Calculated properties

HSE06 gives calcium zinc oxide (CaZn$_{2}$O$_{3}$) in Immm (at 5 GPa) a volume per atom of 11.2 Å^3/atom.